Computed values

rev-vdW-DF2 run on monoclinic HfTiZr₂S₂Se₆ (space group Pm), 1/1 SL finished: median energy of the optical transitions = 2.017 eV
r²SCAN run on orthorhombic TiSnO₄ (space group Pca2₁), 2/2 SL finished: median energy of the optical transitions = 6.956 eV
revM11 run on trigonal NaLiSc₂S₄ (space group P3m1), 1/1 SL finished: median energy of the optical transitions = 12.20 eV
PBEsol run on Y2C3N6 (space group C2/m) finished: median energy of the optical transitions = 6.491 eV